Within optB88-vdW//r²SCAN+rVV10, the reaction MoO2(acac)2 → MoO(acac)2* + O* (MoO2(acac)2 = bis(acetylacetonato)dioxomolybdenum) on clean Ru(0001) (cell footprint 1.57 nm²) (remark: r2SCAN+rVV10 missed its lab check on barriers; a bond of the adsorbed molecule is much longer than in the gas; an unconfirmed saddle) is found to have an energy barrier with respect to the adsorbed state of 0.18 eV.